Simulation summary

Be$_2$Al$_2$Si$_2$P$_5$N (P1) by DFT (PBEsol) (remark: doubtful: differences from other cells or methods may come from unequal k-meshes, smearings or other settings) → static dielectric constant 12.9
monoclinic ZnWO$_4$, -1.2% uniaxial deformation along [001] by DFT (r2SCAN) → static dielectric constant 17.3 [experiment: unstrained ZnWO4 (P2/c): static permittivity = 16.6]
wurtzite BeO (P63mc), -1% biaxial strain in the (10-10) plane by DFT (r2SCAN) → static dielectric constant 6.8 [experiment: unstrained BeO (P63mc): static permittivity = 6.6 (microwave)]
Cd$_4$ZnS$_4$Se (R3m) by DFT (r2SCAN) → static dielectric constant 9.2
LaAsS$_2$ (Cm) by DFT (PBEsol) (remark: doubtful) → static dielectric constant 16.0
InVO$_4$ (I4$_1$/a) by DFT (PBEsol) → static dielectric constant 21.9
RbMgSbBr$_6$ (P312) by DFT (r2SCAN) → static dielectric constant 9.3
MgZnCd2Te4 (Cm), -3% biaxial strain in the (010) plane by DFT (PBEsol) (remark: doubtful) → static dielectric constant 10.5
RbMgH$_2$F (P4/mmm), +0.75% uniaxial deformation along [110] by SOGGA11 → static dielectric constant 16.6
NaGaGeBrCl$_5$ (P1) by DFT (PBEsol) → static dielectric constant 14.6
Mg$_6$SO$_3$Se$_2$ (P1), (100)-plane biaxial strain: +1% by DFT (PBEsol) → static dielectric constant 9.0
Sr$_2$SbBr (R$\bar{3}$m) by DFT (r2SCAN) → static dielectric constant 13.3
CsRbTe (F-43m) by DFT (PBEsol) → static dielectric constant 6.1
RbLiGeF$_6$ (P312), under +3.6% shear between [0001] and [1$\bar{1}$00] by DFT (PBEsol) → static dielectric constant 5.3
ScAgF$_4$ (P4/mmm) by r2SCAN+D3(BJ)-ATM → static dielectric constant 12.3
rock-salt MgSe (Fm$\bar{3}$m), +2.4% uniaxial deformation along [001] by r2SCAN+D3(BJ) → static dielectric constant 17.8
tetragonal beta-Bi$_2$O$_3$ by DFT (PBEsol) → static dielectric constant 35.7 [experiment: Bi2O3 (P21/c): static permittivity = 18.2 (298 K, at 2 MHz)]
K2Li2ZrSe4 (C2/m) by DFT (PBEsol) (remark: doubtful) → static dielectric constant 32.0
HgPb$_3$Se$_3$Te (R3m) by DFT (PBEsol) (remark: doubtful) → static dielectric constant 36.0
VRuP (F$\bar{4}$3m) by DFT (r2SCAN) → static dielectric constant 42.4
Zn$_4$STe$_3$ (Pmm2) by DFT (PBEsol) (remark: doubtful) → static dielectric constant 11.4
LiScNiSi (F-43m) by DFT (r2SCAN) (remark: doubtful) → static dielectric constant 26.6
CaZrGeO$_5$ (C2/c), (001)-plane biaxial strain: +0.8% by DFT (r2SCAN) → static dielectric constant 23.5
KVOBr3Cl (P1), +1.5% biaxial strain in the (001) plane, other dimensions held by DFT (PBEsol) (remark: doubtful) → static dielectric constant 8.6